DFT results

compound, space group, case, method, remark, result
Rh₆Al₂B, No. 225, "Sn substitutional on Al (SnAl), 1 in 8", HSE, doubtful, substitutional energy 0.5 eV
Y₆NiSb₂, No. 189, "neutral native Y interstitial (Yᵢ), 27-atom cell, from the pure elements", GGA-PBEsol, -, defect formation energy 1.9 eV